Calculated properties

compound	symmetry	case	functional	remark	result
MnPdNiIn	F$\bar{4}$3m	-	GGA-PBEsol	-	density of states N(E) averaged over approximately E$_{F}$ ± 0.2 eV 0.572 states/eV per atom; Fermi velocity averaged over the Fermi surface 5.648 10⁵ m/s; spin polarisation near the Fermi level -28.22 %; maximum atom-resolved spin moment 3.588 μ_B
PbFCl-type SrFBr	-	uniaxial strain ε = -1% along [110]	r²SCAN	-	mean atomic volume 22.0 Å^3/atom
In$_{3}$As$_{2}$Sb	P3m1	-	PET-OMAD-S (machine-learned potential)	-	mean atomic volume 30.3 Å^3/atom
Si3C2Ge	I-4m2	-4.5% biaxial strain in the (001) plane	GGA-PBEsol	-	mean atomic volume 12.5 Å^3/atom
Fe3SO6	R3	at 15 GPa	HSEsol	-	calculated E$_{g}$ 0.00 eV
BiSbS$_{3}$	R3m	-	PBE+D3(BJ)	-	calculated minimum direct band gap 0.389 eV
TiPdGe	P$\bar{6}$2m	biaxial ε$_{∥}$ = -3%, (0001) plane	GGA-PBEsol	-	strain component in the direction normal to (0001) 3.747 %
L10 NiFe	P4/mmm	biaxial ε$_{∥}$ = -0.5%, (001) plane	EAM (force field)	-	total energy per atom referenced to zero strain 0.219 meV per atom; average of the two in-plane principal stresses (tension taken as positive) -0.634 GPa
PbY$_{2}$ZrO$_{6}$	R32	-	MACE-MPA-0 (machine-learned potential)	without LO-TO splitting	maximum zone-center phonon frequency (no LO-TO splitting) 623 cm⁻¹
SiGe	Pmma	biaxial ε$_{∥}$ = -2.4%, (100) plane	GW (G0W0@PBE)	-	calculated minimum direct band gap 0.573 eV
ScAl$_{3}$O$_{6}$	Cm	biaxial ε$_{∥}$ = +1.2%, (100) plane	r²SCAN	-	directional harmonic mean hole mass ⟨1/m$_{h}$*⟩⁻¹ 3.748 m0; total energy per atom referenced to zero strain 2.779 meV per atom; average of the two in-plane principal stresses (tension taken as positive) 3.816 GPa
InAl$_{2}$Sb$_{3}$	I$\bar{4}$m2	-	GGA-PBEsol	-	calculated minimum direct band gap 0.767 eV